Calculated properties

Na₅TbW₄O₁₆ (I4₁/a, tetragonal)
functional: r²SCAN+rVV10
E_form: -2.55 eV per atom